crystal & symmetry & system & functional & remark & result & measured \\
\hline
intermetallic Ba6NiCu(11-20) & P-31c, #163 & 7.6 Å film & BLYP & - & N(E) within ~0.2 eV of EF 0.766 states/eV per atom & - \\
beryllium zinc sulfide BeZnS2 & Cm, #8 & (010)-oriented surface, 3.6 Å film & DFT-PBEsol & - & E_vac − E_CBM 2.8 eV & - \\
intermetallic V3Cr2Al2 & R-3m, #166 & neutral aluminum-on-vanadium antisite defect (next to 6 Al, 4 Cr and 4 V), 28-atom cell, from the pure elements & PET-OMat-S (machine-learned potential) & - & energy of formation 0.0 eV & - \\
SiP2O7 & P21/c & Bi substituting for Si, 1 in 4 & r²SCAN+D3(BJ) & - & net μ_spin per cell 1 μ_B; maximum local spin moment 0.194 μ_B & - \\
RhSbS3 & - & substitutional nickel impurity at the rhodium site in a sheet, 1 in 8 & DFT-HSE06 & doubtful: the moment doesn't fit the electron count, so bands are partly filled on this k-mesh & theoretical maximum gap around the Fermi energy 0.933 eV; theoretical HOMO-LUMO energy gap ΔEHL 0.000 eV; net μ_spin per cell 1.5 μ_B; maximum local spin moment 1.487 μ_B & - \\
AlSiO3 & P-31m & - & DFT-PBEsol & - & bulk modulus B 157 GPa & - \\
CsHO & Pnma & - & DFT (LDA) & doubtful: it includes the strain energy of another functional's geometry & enthalpy of formation -1.5 eV atom⁻¹ & CsHO (α): formation enthalpy -1.44 eV/atom (298 K) \\
SnPtSSe3 & P3m1, #156 & neutral hydrogen in an interstitial position, 24-atom cell & r²SCAN+rVV10 & - & N(E) within ~0.4 eV of EF 0.264 states/eV per atom & - \\
barium calcium palladium oxide Ba2CaPd3O6 & Fmmm, #69 & - & DFT-HSE06 & - & theoretical maximum gap around the Fermi energy 3.138 eV; theoretical HOMO-LUMO energy gap ΔEHL 3.138 eV & - \\
PtSbSe(11-20) & P3m1, #156 & 3.9 Å film & DFT-PBEsol & - & surface energy σ 0.6 J m⁻² & - \\
Si3C2 & Imm2, #44 & - & DFT (LDA) & - & mean atomic volume 12 Å3/atom & - \\
zirconium gold arsenide Zr4AuAs & P4/mcc, #124 & substitutional scandium impurity at the zirconium site, 1 in 16 & DFT-r2SCAN & - & N(E) within ~0.4 eV of EF 0.771 states/eV per atom & - \\
TlHSnF6 & P1, #1 & substitutional antimony impurity at the tin site, 1 in 4 & TM & - & net μ_spin per cell 1 μ_B; maximum local spin moment 0.307 μ_B & - \\
hafnium cobalt germanide Hf4Co7Ge6 & Im-3m, #229 & substitutional tantalum impurity at the hafnium site, 1 in 8 & r²SCAN+SOC & - & ΔE_sub 1.4 eV & - \\
CrGaAl2 & I4/mmm & W substituting for Cr, 1 in 8 & MACE-MPA-0 (machine-learned potential) & - & ΔE_sub 0.1 eV & - \\
PtNi2 & I41/amd & - & MEAM (force field) & - & mean atomic volume 12 Å3/atom & - \\
γ-TiAl & - & substitutional rhodium impurity at the titanium site, 1 in 16 & DFT-r2SCAN & - & lattice parameter a 2.808 angstrom; c-axis lattice parameter 4.033 angstrom; average of the 12 shortest interatomic distances from the doping site 2.791 angstrom; relative variation of the volume per atom -0.979 % & - \\
intermetallic MoCo5(10-10) & P-62m, #189 & 15.1 Å film & r²SCAN+rVV10 & doubtful & theoretical band-gap energy 0.0 eV & - \\
MgGd3O & R-3m & Zn substituting for Mg, 1 in 6 & MACE-MPA-0 (machine-learned potential) & - & ΔE_sub -0.3 eV & - \\
Pt5SSe4Te5 & P3m1 & neutral Te vacancy (site 4 of 5), 45-atom cell & r²SCAN+rVV10 & - & average displacement of first-nearest-neighbor atoms away from the defect site -0.030 angstrom; largest atomic shift in the host crystal 0.108 angstrom & - \\
calcium gold germanide Ca2AuGe2 & C2/m, #12 & (010)-oriented surface, 6.6 Å film & r²SCAN+SOC & - & N(E) within ~0.2 eV of EF 0.538 states/eV per atom & - \\
barium tungsten indium oxide Ba2WInO6 & Fm-3m, #225 & substitutional cesium impurity at the barium site, 1 in 8 & DFT-PBEsol & - & N(E) within ~0.4 eV of EF 0.529 states/eV per atom & - \\
PtTeSe4 & - & neutral Pt-on-Se antisite (next to 2 Pt and 1 Te) in a sheet, 36-atom cell & DFT-r2SCAN & doubtful & ionization potential (IP) 5.2 eV & - \\
intermetallic Fe2Pd2NiPt5 & P1, #1 & - & DFT-r2SCAN & - & density 15.76 g/cm3; mean NN distance 2.630 angstrom; lattice parameter a 4.719 angstrom; lattice parameter b 5.473 angstrom; c-axis lattice parameter 6.066 angstrom; average distance from Ni to its 12 nearest neighbors 2.687 angstrom & - \\
AgIn2SbTe2 & Cmc21 & - & DFT (LDA) & doubtful: it includes the strain energy of another functional's geometry & enthalpy of formation -0.1 eV atom⁻¹ & - \\
calcium manganese nickel arsenide Ca2MnNi3As4 & C222, #21 & substitutional bismuth impurity at the arsenic site (site 1 of 3), 1 in 12 & MACE-MPA-0 (machine-learned potential) & - & ΔE_sub 1.5 eV & - \\
ordered Sr2.5Ca0.5Sn5 & Amm2, #38 & - & DFT-PBEsol & - & N(E) within ~0.4 eV of EF 0.401 states/eV per atom; GH 21.63 GPa; Hill-averaged Young's modulus 54.38 GPa; highest Γ-point phonon frequency of the simulation cell 169.6 1/cm; mixing energy relative to Sr3Sn5 and Ca3Sn5 in the Cmcm structure 0.138 meV atom⁻¹; Poisson's ratio from the Hill-averaged bulk and shear moduli 0.257 & - \\
CsTiO6I(11-20) & P312, #149 & 5.2 Å film & HISS+SOC & - & theoretical band-gap energy 5.1 eV & - \\
strontium bismuth zirconium oxide SrBi2ZrO6 & R3, #146 & - & DFT-HSE06 & - & enthalpy of formation -2.2 eV atom⁻¹ & - \\
cubic BaFeO3 & Pm-3m & As substituting for Fe, 1 in 7 & PBEsol+DMFT & - & largest screened d-shell local moment in the paramagnetic phase 3.983 μ_B; largest instantaneous d-shell magnetic moment 4.108 μ_B & - \\
intermetallic ZrCu3 & C2/m, #12 & - & DFT-r2SCAN & - & N(E) within ~0.4 eV of EF 0.827 states/eV per atom & - \\
WMoPt4 & - & (110) film, about 8 Å thick, with Fe for the outermost Mo & DFT-HSE06 & - & net magnetic moment μ 0.3 μ_B/atom & - \\